First-principles data

At the HSE06 on r2SCAN+rVV10 geometries level, polar o-ZrO2 co-doped on the cation sublattice with Y (6.25%) and Nb (6.25%) ((001) film with ε_xx = ε_yy = 0% in the film plane, one Zr28Y2Nb2O64 SQS supercell, homogeneous reversal via space group Pbcm, O atoms traversing the cation planes) (remark: not checked against measurements) shows a switching barrier of 159.3 meV per formula unit.

At the DFT-r2SCAN level, Na and Sc co-doped wurtzite ZnO (4.17% and 4.17% of cation sites, respectively) (stress-free, one Zn44Na2Sc2O48 SQS, most favourable unconstrained ferroelectric reversal path identified in a cell of 48 f.u.) (remark: not checked against measurements) shows a switching barrier of 57.0 meV per formula unit.

According to DFT (LDA), w-AlN:Gd with Gd at 33.3% of cation sites (biaxially strained (0%) (0001) film, single Al32Gd16N48 SQS, coherent polarization reversal through the layered hexagonal phase) (remark: not checked against measurements) has a switching barrier of 355.1 meV per formula unit and an energy of the reversed state relative to the start, with the dopants left in place of 2.3 meV per formula unit.

According to r2SCAN+rVV10, Al-doped ferroelectric orthorhombic HfO2 (Pca2_1) with 12.5% of the cations substituted, the dopants clustered on neighboring sites and charge-compensating vacancies on 3.12% of the O sites (stress-free conditions, Hf28Al4O62 computational cell, concerted polarization reversal of the whole cell via the tetragonal state) (remark: not checked against measurements; the tetragonal structure is distorted) has a switching barrier of 57.4 meV per formula unit, an energy of the reversed state relative to the start, with the dopants left in place of 44.9 meV per formula unit and a spontaneous polarization (half the charge switched along c) of 40.4 μC/cm².

According to DFT-PBEsol, w-AlN:Sc with Sc at 8.33% of cation sites (stress-free, one Al44Sc4N48 SQS, most favourable unconstrained ferroelectric reversal path identified in a cell of 48 f.u.) (remark: not checked against measurements) has a switching barrier of 81.0 meV per formula unit.

At the HSE06 on r2SCAN+rVV10 geometries level, ZrO2 (polar orthorhombic Pca2₁) doped with Gd on 6.25% of the cation sublattice and charge-balanced by vacancies on 1.56% of O sites (biaxially strained (0%) (111) film, single Zr30Gd2O63 SQS, coherent polarization reversal by exchange of the polar and nonpolar spacer layers) (remark: not checked against measurements) shows a switching barrier of 20.2 meV per formula unit.

According to DFT (LDA), wz-GaN with Si and compensating vacancies on 12.5% and 4.17% of the cation lattice sites, respectively (stress-free, one Ga40Si6N48 SQS, most favourable unconstrained ferroelectric reversal path identified in a cell of 48 f.u.) (remark: not checked against measurements) has a switching barrier of 99.1 meV per formula unit.

At the r2SCAN+rVV10 level, ZrO2 (polar orthorhombic Pca2₁) doped with Sr on 3.12% of the cation sublattice and charge-balanced by vacancies on 1.56% of O sites ((001) epitaxial film, -1% biaxial strain, alloy modeled by one Zr31SrO63 SQS, polarization reversal of 32 formula units along the lowest path found without constraints) (remark: not checked against measurements) shows a switching barrier of 28.8 meV per formula unit.